Crystal  Symmetry  measured  Method  Formation energy from the elements [eV atom⁻¹]
BaNi2  P2_1/m  -  r2SCAN+rVV10  0.09
Bi3Ir8Sb5Se6S2  P1  -  r2SCAN meta-GGA  -0.46
LiAlC  P6_3mc  -  HSE06+D3  -0.14
InGaSe3  Cc  -  r2SCAN+rVV10  -0.68
K4Ba3Bi7O21  R-3m  -  r2SCAN+rVV10  -1.68
CaGa2O4  Pna2_1  -  r2SCAN meta-GGA  -2.45
MgCoMnF6  P4_2nm  -  r2SCAN+U  -3.05
LiAl2PS2  I-4m2  -  r2SCAN meta-GGA  -1.21
Al2N3H3  Cmc2_1  -  r2SCAN meta-GGA  -0.95
NaLiTlBi  P4/nmm  -  r2SCAN meta-GGA  -0.41
AcTaO4  I41/a  -  r2SCAN meta-GGA  -3.51
BiSbSeS3  C2/m  -  r2SCAN+rVV10  -0.29
rocksalt LaO  Fm-3m  -  r2SCAN meta-GGA  -3.03
Re3Ru2OsB9  P-62m  -  r2SCAN meta-GGA  -0.38
Be2C  Fm-3m  formation enthalpy -117.2 kJ/mol (298 K)  r2SCAN+rVV10  -0.30
Pb4Bi2Te  R-3m  -  r2SCAN+rVV10  -0.11